Simulation summary

Formula	Symmetry	Functional	Remark	Formation energy [eV/atom]
Mn2Se4Sn	Cmmm, No. 65	AM05	doubtful: it includes the strain energy of another functional's geometry	-0.3
CaMgN2Rh2	P4/mmm, No. 123	GGA-PBEsol	-	-0.4
Cd3HgSeTe3	P3m1, No. 156	LDA	-	-0.3
NbTiZn4	F-43m, No. 216	HSE06	-	-0.1
Ca3SnSe4	Pm-3m	PET-OMAD-S (machine-learned potential)	-	-1.6
Ge3Mo2Si5W2	I4mm, No. 107	HSE06	-	-0.3
Au3Cu4InSn4	I-42m, No. 121	GGA-PBEsol	-	0.0
Cs2InBiI6	R-3	r²SCAN	-	-1.2
Au3Bi2CsK2	R-3m, No. 166	HSE06	-	-0.4
B2GeSe4	I422, No. 97	PET-OMat-S (machine-learned potential)	-	-0.1
TaNiSb	P63/mmc	HSE06	doubtful: it includes the strain energy of another functional's geometry	-0.1
At3Ca4P3Sr2	C2/m, No. 12	PET-MAD-S 1.6+D3(BJ) (machine-learned potential)	-	-1.6